Calculated properties

Ti3O3N2 (No. 8) by r²SCAN -> mean Bader charge (Ti) 2.22 e, mean Bader charge (O) -1.24 e, mean Bader charge (N) -1.48 e
Sr2MnRhO6 (No. 87) by r²SCAN+U -> mean Bader charge (Sr) 1.63 e, mean Bader charge (Mn) 1.99 e, mean Bader charge (Rh) 1.63 e, mean Bader charge (O) -1.15 e
La2Rh3CuAs4 (P-4m2) by r²SCAN -> mean Bader charge (La) 1.60 e, mean Bader charge (Rh) -0.54 e, mean Bader charge (Cu) 0.10 e, mean Bader charge (As) -0.42 e
ordered K0.5Li0.5BeCl3 (No. 148) by r²SCAN+rVV10 -> mean Bader charge (K) 0.87 e, mean Bader charge (Li) 0.92 e, mean Bader charge (Be) 1.72 e, mean Bader charge (Cl) -0.87 e
CaFe3Al9 (No. 12) by r²SCAN -> mean Bader charge (Ca) 1.30 e, mean Bader charge (Fe) -2.04 e, mean Bader charge (Al) 0.53 e
Gd2AuAl6Si4 (No. 166) by r²SCAN -> mean Bader charge (Gd) 1.50 e, mean Bader charge (Au) -4.01 e, mean Bader charge (Al) 1.85 e, mean Bader charge (Si) -2.53 e
HfNbMoZn (P4mm) by r²SCAN -> mean Bader charge (Hf) 1.16 e, mean Bader charge (Nb) 0.59 e, mean Bader charge (Mo) -0.90 e, mean Bader charge (Zn) -0.84 e
Si2O3Cl2 (R-3) by r²SCAN+rVV10 -> mean Bader charge (Si) 3.30 e, mean Bader charge (O) -1.69 e, mean Bader charge (Cl) -0.77 e
Sr2AgIn (No. 225) by r²SCAN -> mean Bader charge (Sr) 1.29 e, mean Bader charge (Ag) -1.15 e, mean Bader charge (In) -1.43 e
K3Hg3(SO3)2Br5 (No. 62) by r²SCAN -> mean Bader charge (K) 0.90 e, mean Bader charge (Hg) 0.64 e, mean Bader charge (S) 3.08 e, mean Bader charge (Br) -0.47 e, mean Bader charge (O) -1.41 e
Y4SiPTe2 (No. 10) by r²SCAN+rVV10 -> mean Bader charge (Y) 1.74 e, mean Bader charge (Si) -2.16 e, mean Bader charge (P) -2.01 e, mean Bader charge (Te) -1.40 e
NiPtAg2 (No. 99) by r²SCAN -> mean Bader charge (Ni) 0.31 e, mean Bader charge (Pt) -0.38 e, mean Bader charge (Ag) 0.04 e
ZrNb2Te6 (No. 12) by r²SCAN+rVV10 -> mean Bader charge (Zr) 1.57 e, mean Bader charge (Nb) 1.23 e, mean Bader charge (Te) -0.67 e
TiFe2Zn (No. 123) by r²SCAN -> mean Bader charge (Ti) 1.26 e, mean Bader charge (Fe) -0.42 e, mean Bader charge (Zn) -0.42 e
Pd8Bi2As (No. 123) by r²SCAN -> mean Bader charge (Pd) -0.18 e, mean Bader charge (Bi) 0.62 e, mean Bader charge (As) 0.17 e
SnSe (No. 160) by r²SCAN+rVV10 -> mean Bader charge (Sn) 0.91 e, mean Bader charge (Se) -0.91 e